Calculated properties

According to optB88-vdW on rev-vdW-DF2 geometries, an ordered monolayer of the thiol C12H10S (R-SH → RS* + ½ H2, R = biphenyl-4-yl) on clean Ni(111) (3.21 molecules per nm², 1 per cell) (remark: not checked against measurements; uncertain by about 0.2 μB) has a change in the ferromagnetic slab's spin moment on coating of -0.7 μB per molecule. At the r²SCAN level, a substitutional Au impurity at the Zn site (AuZn) in B4 ZnO (net spin 0 μB at charge +1 and 1 μB at charge 0) (remark: one vibration describes it poorly; such barriers missed their lab check, and real ones can be far lower) shows a classical capture barrier from the configuration-coordinate curves (electron capture at charge +1) of 0.11 eV. According to r2SCAN molecular dynamics, one impact of a neutral 50 eV Ar atom on Si(111), with one H on each top Si atom, after 5.2 exchanges per nm² of H for Cl (incident along the normal, aimed at a point 0.1 Å from the highest Si atom, on a line that passes 0.10 Å from H 1.5 Å above the top and 0.10 Å from Si at the top, slab at 0 K, depths below the host's highest atom, negative above it) (remark: one trajectory, not a mean) has a depth of the projectile (at 23.6 fs) of -1.26 Å, a depth of the projectile (at 31 fs) of -0.65 Å, a depth of the projectile (at 148.6 fs) of 1.39 Å, a depth of the projectile (at 249.8 fs) of -0.15 Å, a depth of the projectile (at 311.4 fs) of -2.03 Å and a depth of the projectile (at 390.6 fs) of -4.60 Å. At the r²SCAN level, substitutional N on the O site in amorphous In-Ga-O (In:Ga = 1:5) (charge -1, as a nitride ion, with N bonded to Ga at 1.88 Å, Ga at 1.97 Å, Ga at 1.99 Å, Ga at 2.03 Å) (remark: a learned potential made the glass) shows a highest harmonic wavenumber of the defect's atoms, with the host held of 704 cm-1 and a Bader charge of that N of -1.60 e. According to DD-r2SCAN, the Zn–F complex (ZnIn–FO) in bixbyite In₂O₃ (space group Ia3̄) (in its lowest form at each charge) (remark: the supercell may bias an open shell's anisotropy; not checked against measurements) has a slope of the formation energy with tensile biaxial strain in the (001) plane (charge +1, Fermi level at the valence band top, minimum over orientations) of -19 meV/%, a slope of the formation energy with tensile biaxial strain in the (001) plane (charge +1, Fermi level at the valence band top, maximum over orientations) of 80 meV/%, a slope of the formation energy with tensile strain under uniaxial stress along [110] (charge +1, Fermi level at the valence band top, minimum over orientations) of -16 meV/% and a slope of the formation energy with tensile strain under uniaxial stress along [110] (charge +1, Fermi level at the valence band top, maximum over orientations) of 64 meV/%. At the HSE06 level, F on O's site next to La on Hf's site in monoclinic HfO2 (space group P21/c) (in its lowest form at each charge) (remark: the supercell may bias an open shell's anisotropy; not checked against measurements) shows a slope of the formation energy with tensile biaxial strain in the (001) plane (charge +1, Fermi level at the valence band top) of -188 meV/% and a slope of the formation energy with tensile strain under uniaxial stress along [100] (charge +1, Fermi level at the valence band top) of -20 meV/%. At the r²SCAN level, rutile GeO₂ (P42/mnm) doped with H on 2.08% of the O sites (1.5×10²¹ cm⁻³) (periodic array of neutral dopants, at the undoped r2SCAN lattice, no spin-orbit coupling) (remark: the same calculation in HSE06 missed its lab check) shows a calculated change in the band gap (undoped host with as many electrons in jellium) of 0.002 eV, a rise of the absorption edge (undoped host with as many electrons in jellium) of 1.526 eV, an optical effective mass (undoped host with as many electrons in jellium) of 0.491 m_e and a unscreened plasma energy (undoped host with as many electrons in jellium) of 2.05 eV. At the HSE06 on r2SCAN geometries level, InAlP2 (P-4m2) with Cd on 12.5% of the Al sites (1.4×10²¹ cm⁻³) (ordered alloy, periodic array of neutral dopants, at the undoped r2SCAN lattice, no spin-orbit coupling) (remark: this method missed its lab check) shows a calculated change in the band gap on doping (between the host-like band edges) of -0.014 eV. At the r2SCAN+rVV10 + transition-state theory with a kT/h prefactor level, a regular Si–O bond in the interfacial region of HfSiO₄ on Si(001) (0.1 Å into the Si from interface 1, the upper (001) face of Si against HfSiO4, total charge 0, reaction: Si-O + H2 → Si-H + H-O) (remark: one path at one site in one model; not checked against measurements) shows a log10 of the zero-point-corrected forward rate per second (at 125 °C) of -15.1, a log10 of the zero-point-corrected forward rate per second (at 400 °C) of -3.4, a log10 of the zero-point-corrected reverse rate per second (at 125 °C) of 1.2 and a log10 of the zero-point-corrected reverse rate per second (at 400 °C) of 6.2. At the r2SCAN+rVV10 level, a substitutional Mn impurity at the Al site (MnAl) in ordered AlSb₀.₅As₀.₅ (space group P4̄m2) (an ordered alloy) shows a distance from the Mn atom to its nearest neighbour, As (charge 0) of 2.50 Å, a displacement of the Mn atom from the lattice site (charge 0) of 0.13 Å, a distance from the Mn atom to its nearest neighbour, As (charge -1) of 2.52 Å and a displacement of the Mn atom from the lattice site (charge -1) of 0.11 Å. At the r2SCAN with half a core hole level, an O atom (neighbours Zn at 1.95 Å (which has 4 O), Ga at 1.97 Å (4 O), Zn at 2.00 Å (4 O), Ga at 2.01 Å (4 O); 2.06 Å from the defect) at an O vacancy (charge +2; the missing O was bonded to 1 Ga and 2 Zn; nearest metals Ga at 1.8 Å, Zn at 2.1 Å, Zn at 2.2 Å, Ga at 3.2 Å and Zn at 3.5 Å) in amorphous Ga-Zn oxide (Ga:Zn = 1:1) (remark: such values missed their lab check; a learned potential made the glass) shows a shift of the onset of the O K-edge absorption (relative to the same atom without the defect) of 1.16 eV and a shift of the centroid of the O K-edge absorption (relative to the same atom without the defect) of -0.04 eV. According to r²SCAN, phosphorus occupying an indium lattice site near the interface of Al₂O₃ on In-terminated InP(001) (8.6 Å into the InP from interface 2, the lower cation-terminated (001) face of InP against Al2O3, at a site bonded to 4 P) (remark: one site in one model; one charge is only metastable; the same calculation in HSE06 missed its lab check) has a transition level above valence band of InP (0/-1) of 1.39 eV. At the RPBE//r2SCAN+rVV10 level, the reaction Mg(C5H5)2(g) + H* → MgC5H5* + C5H6(g) (exchange with a surface group; the molecule's C atom bonds to the surface group's H atom, and the rest of the molecule stays on the surface) at a surface N atom on H-covered (0001̄) surface of AlN (H on three top atoms in four, 1.00 nm² cell) (remark: not checked against measurements) shows a reaction energy (from the separated reactants to the adsorbed products, before desorption) of 0.52 eV and a desorption energy of the gaseous product of -0.25 eV. At the r2SCAN+rVV10 level, the band of the in-plane vibration of H bonded to three Mo (mixed with the up-and-down vibration of H bonded to three Mo; 2 modes per cell) at the reacting site after the step OMe* → H2C=O* + H* (earlier: OMe is adsorbed alone) on clean Mo(110) (1.1 nm² cell) (remark: such values missed their lab check in r2SCAN+rVV10; the product may have lower forms) shows a harmonic wavenumber (intensity-weighted mean) of 822 cm-1 and a harmonic wavenumber with D in place of H of 581 cm-1. At the LDA level, a perovskite cell of 8 CaTiO₃ units with co-substitution of 4 Ca by Bi and 4 Ti by Sc (one quasi-random cell, stress-free, space group Cc, pseudocubic axes a ≤ b ≤ c) (remark: not checked against measurements; the perovskite cell's tilts and polarity may come from its cation order) shows a mean bond angle at the anions that join octahedra of 151.4 degrees and a largest deviation of a cell angle from 90° of 0.4 degrees. According to rev-vdW-DF2, the transformation of surface-bound Ta(NH₃)I into surface-bound Ta(NH₂)(HI) on the nitrogen-terminated (101̄1) face of epsilon-TaN (remark: this method puts whole depositions too far uphill) has a reaction energy (each species adsorbed separately) of 1.22 eV.